Calculations on the gas-phase reaction AsF3 → AsF2 + F with ωB97M-V//PBE0-D3(BJ) yield a reaction enthalpy for bond cleavage at 298 K of 482.9 kJ mol⁻¹, a Gibbs free energy change of the reaction at 298 K and 1 bar of 439 kJ mol⁻¹, a Gibbs free energy change of the reaction at 500 K and 1 bar of 410 kJ mol⁻¹ and a Gibbs free energy change of the reaction at 700 K and 1 bar of 380 kJ mol⁻¹.
With r2SCAN-D4//PBE0-D3(BJ), we obtain for the gas-phase reaction TaCl4(NiPr2) → TaCl4 + NiPr2 (remark: not checked against measurements) a reaction enthalpy for bond cleavage at 298 K of 290.0 kJ mol⁻¹.
With r2SCAN-D4//PBE0-D3(BJ), we obtain for the gas-phase reaction Nb(O)Me3 → Nb(O)Me2 + Me (remark: not checked against measurements; a structure keeps a stray imaginary mode) a reaction enthalpy for bond cleavage at 298 K of 288.4 kJ mol⁻¹.
Calculations on the gas-phase reaction Ba(NEt2)2 → Ba(NEt2) + NEt2 with ωB97M-V//PBE0-D3(BJ) (remark: not checked against measurements) yield a reaction enthalpy for bond cleavage at 298 K of 272.6 kJ mol⁻¹, a Gibbs free energy change of the reaction at 298 K and 1 bar of 218 kJ mol⁻¹, a Gibbs free energy change of the reaction at 500 K and 1 bar of 178 kJ mol⁻¹ and a Gibbs free energy change of the reaction at 700 K and 1 bar of 139 kJ mol⁻¹.